Calculated properties

Calculations on MnFe(BO3)2 (P-1) with r²SCAN+U yield an other spins edge below the valence band top of 0.56 eV and an other spins edge above the conduction band bottom of 2.63 eV. With r²SCAN shifted to the HSE06 gap, we obtain for Ba2HIO6 (Cm, no. 8) a refractive index at 589 nm (at 8° from a) of 1.83, a refractive index at 589 nm (along b) of 1.85 and a refractive index at 589 nm (nearly perpendicular to the ab plane) of 1.86.